supported Ni_3 cluster on bare β-phase Mo2N(001) was studied in DFT (PBEsol) (remark: the same calculation in r2SCAN+rVV10 missed its lab check; reactions weren't searched for, so a lower one may exist), where its energy of a form that breaks surface bonds, relative to the lowest intact form equals -0.49 eV. Within transition-state theory on r²SCAN+rVV10, the reaction O-H* + RuCpEt(CO)2 → O-RuEt(CO)2* + CpH (RuCpEt(CO)2 = dicarbonyl(cyclopentadienyl)(ethyl)ruthenium) at a full inhibitor layer of bis(dimethylamino)dimethylsilane (bound by SiMe2(NMe2)2 + H* → SiC4H12N* + C2H7N; 0.7 per nm²) on methylated amorphous SiO2 (a model of SiOCH), with 2.8 Si-CH3 and 1.4 OH per nm² (1.45 nm² cell, gas at 10 Pa) (remark: not checked against measurements; one patch of a glass that a learned potential made; the slab may have a lower form; with estimated vibrations) is found to have a log10 of the net rate per site in s⁻¹, ignoring competing reactions (150 °C) of -17.6, a log10 of the net rate per site in s⁻¹, ignoring competing reactions (250 °C) of -13.6 and a log10 of the net rate per site in s⁻¹, ignoring competing reactions (350 °C) of -11.0. Within RPBE//rev-vdW-DF2, an adlayer of CO on Si-terminated hexagonal MoSi2(10-11) (1.07 nm² cell) (remark: not checked against measurements; the surface itself rearranges; at best metastable in rev-vdW-DF2) is found to have a mean adsorption energy per adsorbate (negative if bound) (13.1 per nm²) of 0.02 eV. an N vacancy near the interface of Si3N4 on the polar faces of GaN (1.4 Å deep in a-Si3N4 on N-face GaN (000-1), interface 2, 3 Si neighbours) was studied in HSE06 hybrid DFT (remark: one site in one model; this method missed its lab check), where its isotropic Si-29 hyperfine coupling of the atom with the most spin (charge state 0) equals -621.4 MHz.